Simulation summary

MgIrSn2 [Cmcm] by r²SCAN+rVV10 (remark: doubtful: it includes the strain energy of another functional's geometry) => heat of formation -0.4 eV per atom
Sc2Co3Al [#194] by HSE06 (remark: doubtful: a missing or small moment may come from starting with too little spin, or none) => heat of formation -0.1 eV per atom
EuMg2La [#225] by HSE06 (remark: doubtful: it includes the strain energy of another functional's geometry) => heat of formation -0.1 eV per atom
Cu3Au-type Sc3In by LDA => heat of formation -0.4 eV per atom
CuMoO4-III [P-1] by r²SCAN (remark: not the ground state) => heat of formation -1.6 eV per atom [experiment: formation enthalpy -225 kcal/mol (298 K)]
Zr4FeNiAs2 [#6] by LDA (remark: doubtful: it includes the strain energy of another functional's geometry) => heat of formation -0.8 eV per atom
Ag2PbS3 [#36] by LDA (remark: doubtful: it includes the strain energy of another functional's geometry) => heat of formation -0.1 eV per atom
Mg3La3NiPd2 [P-62m] by PET-OMat-S (machine-learned potential) => heat of formation -0.5 eV per atom
Cr7Pt [I4/mmm] by SOGGA11 (remark: doubtful: it includes the strain energy of another functional's geometry) => heat of formation 0.0 eV per atom
CdSiSbAs [#24] by MS2 (remark: doubtful: it includes the strain energy of another functional's geometry) => heat of formation 0.0 eV per atom
Zr2WSi2 [P4/mbm] by MACE-MPA-0 (machine-learned potential) => heat of formation -0.7 eV per atom
RbLi3Ga4H4 [Pm] by PET-OMAD-S (machine-learned potential) => heat of formation -0.2 eV per atom
CrCo3 [#139] by PET-OMat-S (machine-learned potential) => heat of formation 0.1 eV per atom
La2PbZrO6 [R3] by SevenNet-0 (machine-learned potential) => heat of formation -2.9 eV per atom
ordered Mg0.25Cd0.25Hg0.5Te [#121] by optB88-vdW => heat of formation -0.4 eV per atom
VTi2SiC4 [#156] by HSE06 (remark: doubtful: it includes the strain energy of another functional's geometry) => heat of formation -0.1 eV per atom